Simulation summary

Crystal	Space group	Case	experiment	Theory	Remark	Result
tetragonal SrCa2Zn2(100) surface	I4/mmm, no. 139	7.4 Å thick layer	-	r²SCAN	-	specific surface energy 0.50 J m-2
orthorhombic BaPdSe2	Cmcm, no. 63	-	-	GGA-PBEsol	-	Voigt–Reuss–Hill shear modulus 16.99 GPa; Hill Young's modulus E_H 44.57 GPa; maximum zone-centre phonon frequency ω_max of the modelled cell 267.3 cm⁻¹; ν_H 0.312; aggregate compressional wave velocity V_P 3.199 km/s; v_t (polycrystal) 1.673 km/s
YAgSe2	P2/m	-	YAgSe2 (orthorhombic, AgErSe2 type, P212121): density = 5.79 g/cm³ (X-ray density)	r²SCAN	-	ρ_calc 5.594 g/cm3; ⟨d_NN⟩ 2.696 Å; cell length a 6.951 Å; lattice parameter b 4.191 Å; c lattice constant 7.230 Å; ∠(a, c) of the conventional cell 90.68 deg
cubic Fe13Ge3	Pm-3m, no. 221	-	-	BEEF-vdW	-	density of electronic states g(E) within roughly 0.4 eV on either side of the Fermi level 0.869 states/eV per atom; degree of spin polarisation around E_F -31.99 %; largest local spin magnetic moment μ_spin 2.544 Bohr magnetons
monoclinic PbBiO2F	P2_1/m, no. 11	-	-	MS-B86bl	-	effective mass of electrons 0.58 m0
omega-phase titanium	-	tin substitutional (Sn_Ti) (14-fold site), site fraction 1/36	-	HSE	doubtful: it includes the strain energy of another functional's geometry	substitution energy -0.85 eV
orthorhombic magnesium orthogermanate (Mg2GeO4)	Pbam, no. 55	(110) surface, 8.9 Å thick layer	-	GGA-PBEsol	-	ionization potential 5.03 eV
trigonal Ni3Au3InSn5	P3m1, no. 156	neutral gold antisite on the nickel site (Au_Ni) (site 2 of 3), vs. pure elements, 36 atoms/cell	-	PET-OMat-S (machine-learned potential)	-	formation enthalpy 0.48 eV
cubic Li3SrTa4O12	Im-3, no. 204	zinc-for-lithium substitution (Zn_Li), site fraction 1/6	-	r2SCAN+D3(BJ)-ATM	-	density of electronic states g(E) within roughly 0.4 eV on either side of the Fermi level 0.175 states/eV per atom
Ca2AlF8	-	(100) thin film, ca. 13 Å thick, in the ordered crystal's own setting	-	HISS	-	theoretical E_gap 0.00 eV
monoclinic VSi2O6(001) surface	C2/c, no. 15	5.0 Å thick layer	-	r2SCAN+rVV10	-	electron affinity (EA) 5.04 eV
tetragonal ordered Mg1.5Zn0.5Au	P4/mmm, no. 123	-	-	SevenNet-0 (machine-learned potential)	-	bulk elastic modulus 71 GPa
hexagonal close-packed barium	-	-	-	DFT-LDA	-	density of electronic states g(E) within roughly 0.2 eV on either side of the Fermi level 1.436 states/eV per atom; average band velocity magnitude at E_F 2.993 10⁵ m/s
WNi3	I4/mmm	(100) surface, 7.1 Å film	-	HSE	-	WF 4.97 eV
PbTiAlSnO6	Pm	-	-	N12	-	density of electronic states g(E) within roughly 0.4 eV on either side of the Fermi level 0.218 states/eV per atom; maximum zone-centre phonon frequency ω_max of the modelled cell 804.6 cm⁻¹
monoclinic BiSbSe2Te	P2_1/m, no. 11	-	-	HSE06+D3	-	average spacing between neighboring layers 10.04 Å
orthorhombic Ti5Ta5Si6	Amm2, no. 38	neutral tantalum vacancy defect (Vac_Ta) (next to 5 Si, 4 Ta and 6 Ti), periodic cell with 32 atoms	-	r2SCAN+SOC	-	density of electronic states g(E) within roughly 0.4 eV on either side of the Fermi level 0.628 states/eV per atom
hexagonal TaMo3Se6Te2	P-6m2, no. 187	tungsten-for-molybdenum substitution (W_Mo) (site 1 of 2), site fraction 1/12	-	r2SCAN+D3(BJ)	doubtful: the cells may differ in a second way, such as a distortion that only some of them made, so their differences needn't come from the stated change	c lattice constant 26.93 Å; atomic volume change ΔΩ/Ω_0 0.398 %
monoclinic ordered Sn0.1Si0.9	Cm, no. 8	germanium-for-silicon substitution (Ge_Si) (site 1 of 5), site fraction 1/27	-	GGA-PBEsol	-	substitution energy 0.02 eV
cubic AuCr4GaS8	F-43m, no. 216	-	-	PBEsol+DMFT	not the ground state	highest long-lived on-site d-electron moment in the paramagnetic (PM) phase 3.108 Bohr magnetons; maximum instantaneous local moment of a d shell 3.317 Bohr magnetons
rhombohedral ordered AlAs0.6Sb0.4	R3m, no. 160	germanium-for-arsenic substitution (Ge_As) (site 1 of 3), site fraction 1/21	-	DFT-LDA	doubtful: it includes the strain energy of another functional's geometry	substitution energy 1.17 eV
Sc4Co2Au	R-3m	-	-	r²SCAN	-	enthalpy of formation -0.34 eV/atom
trigonal Zr2Sn2S3Se5	P3m1, no. 156	neutral tin antisite on the sulfur site (Sn_S) (site 3 of 3), periodic cell with 36 atoms	-	DD-RSH-CAM	doubtful: the moment doesn't fit the electron count, so bands are partly filled on this k-mesh	theoretical electronic gap between occupied and empty levels 0.000 eV; net magnetic moment of the simulation cell (spin only) 2.5 Bohr magnetons; largest local spin magnetic moment μ_spin 0.479 Bohr magnetons
trigonal Fe7Co2	P-3m1, no. 164	-	-	PET-OMat-S (machine-learned potential)	-	bulk elastic modulus 172 GPa
layered antiperovskite Na4OI2(100) surface	-	6.9 Å thick layer	-	r2SCAN+D4	-	theoretical lowest direct bandgap 2.462 eV
Cd2Hg2ZnS5	Cm	neutral Cd vacancy (site 1 of 2), 50-atom cell, from the pure elements	-	GGA-PBEsol	doubtful	formation enthalpy 3.42 eV
tetragonal Ta5VMo4(110) surface	P4/mmm, no. 123	4.5 Å thick layer	-	GGA-PBEsol	doubtful	density of electronic states g(E) within roughly 0.2 eV on either side of the Fermi level 1.330 states/eV per atom
orthorhombic V5Sn	Cmmm, no. 65	-	-	PET-MAD-S 1.6 (machine-learned potential)	-	enthalpy of formation -0.06 eV/atom
La2PtPd	R-3m	(11-20) surface, 8.4 Å film	-	rMS-RPBEl	-	WF 3.00 eV
orthorhombic Pd4Ge(100) surface	Cmmm, no. 65	8.0 Å thick layer	-	GGA-PBEsol	-	WF 4.73 eV
Y12In3Al	P4/mmm	neutral Y vacancy (site 1 of 5), 32-atom cell	-	r²SCAN	-	density of electronic states g(E) within roughly 0.4 eV on either side of the Fermi level 1.150 states/eV per atom
InGa2PAs2	Cm	Te substituting for As (next to 3 Ga and 1 In), 1 in 12	-	GGA-PBEsol	doubtful	substitution energy 0.80 eV